Calculated properties

r²SCAN with semicore states gives an O atom (bonded to 2 In and 2 Zn at 2.03 to 2.29 Å) in low-density amorphous structure of InGaZnO4 at 5.24 grams per cubic centimetre (pristine structure from quench run 5) (remark: such values missed their lab check; a learned potential made the glass) an oxygen-17 quadrupolar coupling C_Q of -1.91 MHz.